| compound | system | functional | remark | quadrupole coupling C_Q of ⁷¹Ga [MHz] |
|---|---|---|---|---|
| low-density amorphous structure of InGaZnO$_{4}$ at 5.24 grams per cubic centimetre | Ga atom (bonded to 5 O at 1.83 to 2.15 Å), quenched, defect-free, sample ID 7 | LAK on r2SCAN geometries | such values missed their lab check; a learned potential made the glass | -12.9 |